At the DFT-PBEsol level, In2GaAl2P5 (space group Cm) (+1.5% biaxial strain in the (100) plane) shows a mean atomic volume of 22.6 Å³ per atom.
At the DFT-PBE level, AuNiB (space group Pmn21) shows a mean atomic volume of 12.3 Å³ per atom.
At the PET-MAD-S 1.6+D3(BJ) (machine-learned potential) level, AlB7P8 (space group Imm2) (remark: doubtful: it relaxed to a cell whose proportions differ from the given one's by over 8%) shows an enthalpy of formation of 0.11 eV/atom.
At the CHGNet 0.3.0 (machine-learned potential) level, CuAu-ordered InGaSb2 (space group P-4m2) (+0.5% biaxial strain in the (001) plane) shows a mean atomic volume of 33.3 Å³ per atom.